Calculated properties

| Formula | Space group | System | Functional | Remark | Result | experiment |
|---|---|---|---|---|---|---|
| SrAg<sub>2</sub>Hg | Cmcm, no. 63 | uniaxially strained by +3.6% along [001], zero transverse strain | PBE | - | average DOS within approximately ±0.2 eV of the Fermi level 0.415 states/eV per atom; axial stress under uniaxial loading (tensile positive) 1.876 GPa | - |
| CsPbBr<sub>2</sub>Cl | P4/mmm, no. 123 | +1.6% (100) biaxial strain | r²SCAN | - | calculated E<sub>g</sub> 2.2 eV | unstrained CsPbBr2Cl (phase not stated): band gap = 2.57 eV (polycrystal) |
| Cd<sub>2</sub>ZnCl<sub>6</sub> | - | 2D sheet | PBE+D3(BJ) | - | ionization potential 7.8 eV | - |
| ZrPt3Si2Ge2 | Pm | - | MACE-MPA-0 (machine-learned potential) | - | formation energy -0.5 eV atom⁻¹ | - |
| ordered Al<sub>0.75</sub>Sc<sub>0.25</sub>N | P-43m, no. 215 | - | AM05 | - | V/N 11 Å3/atom | - |
| rhombohedral barium metatitanate | - | +1% strain applied along the [0001] axis | HSE06 | - | calculated lowest direct bandgap 4.569 eV | unstrained BaTiO3 (tetragonal, P4mm): smallest direct gap = 3.13 eV (single crystal, 298 K, from k^2 extrapolation, optical absorption edge) |
| ordered In<sub>0.5</sub>GaAl<sub>0.5</sub>O<sub>3</sub> | Cm, no. 8 | -1.6% (001) biaxial strain | PBE | - | E(ε) − E(0) 3.825 meV/atom; mean in-plane normal stress in the tension-positive convention -2.704 GPa | - |
| niobium monophosphide | I4<sub>1</sub>md, no. 109 | - | optB86b-vdW | - | V/N 16 Å3/atom | - |
| B20 nickel monosilicide | P2<sub>1</sub>3, no. 198 | - | PBEsol | - | unit-cell parameter a 4.469 angstrom; density 6.459 g/cm3; average nearest-neighbor distance 2.342 angstrom; d<sub>min</sub>(Si–first shell) 2.342 angstrom; longest center-to-vertex distance in the Si coordination polyhedron 2.421 angstrom | NiSi (Pnma): density = 5.92 g/cm³ |
| ordered Hf<sub>0.5</sub>Zr<sub>0.25</sub>Ti<sub>0.25</sub>O<sub>2</sub> | C222, no. 21 | +1% (001) biaxial strain | PBE | doubtful | hole effective mass m<sub>h</sub>* harmonically averaged over directions 2.302 m_e | - |
| RbRu2Ge2 | Fddd | -2% biaxial strain in the (100) plane | PBE | doubtful | average DOS within approximately ±0.2 eV of the Fermi level 0.459 states/eV per atom | - |
| Ga4NPAs2 | R3m | - | PBEsol | - | V/N 19 Å3/atom | - |
| Ti2W2MoS10 | - | sheet, on the lattice of Nb2W2MoS10 | r²SCAN | - | electron affinity χ 6.1 eV | - |
| ordered Zn<sub>0.25</sub>Hg<sub>0.75</sub>Se | P-43m, no. 215 | - | HSE06+D3(BJ) | - | calculated lowest direct bandgap 0.335 eV | - |
| Ti3NbSe8 | Pm-3m | at 4.5 GPa | RPBE | - | magnetic moment 0.1 μB/atom | - |
| ordered GeS<sub>0.5</sub>Se<sub>0.5</sub> | Pmn2<sub>1</sub>, no. 31 | sheared by +3.6% between the [100] and [001] axes | LDA | doubtful: it includes the strain energy of another functional's geometry | E(ε) − E(0) 2.510 meV/atom | - |